The point defect La_Th in zircon-type thorium germanate (1 in 6) was studied in PBEsol (remark: doubtful), where its total spin moment per cell equals 0.337 μB and its maximum spin magnetic moment on a single atom equals 0.063 μB. orthorhombic GaAl₄P₃As₂ (#44) was studied in PET-MAD-S 1.6 (machine-learned potential), where its ΔH_f equals -0.6 eV/atom.